Computed values

Nb3W2Mo (P4mm), (110) face, slab thickness = 9.0 Å; HSE06; D(E) averaged from about 0.2 eV below to about 0.2 eV above E_F: 0.695 states/eV per atom